When an In atom (neighbours O at 2.06, 2.06, 2.15, 2.20 and 2.26 Å; nearest metal Ga at 3.17 Å; 2.33 Å from the defect) at an O vacancy (charge +2; the missing O was bonded to 3 In; nearest metals In at 1.9 Å, In at 2.3 Å, In at 2.3 Å, Ga at 3.0 Å and Ga at 3.5 Å) in amorphous InGaZnO4 (cooled at 3 K/ps) is calculated with HSE06 ΔSCF on r2SCAN geometries (remark: not checked against measurements; a learned potential made the glass; without the cell's charged background, about 0.2 eV higher per unit of positive charge), the In 3d core-level binding energy shift relative to the In average in the defect-free film is 0.13 eV.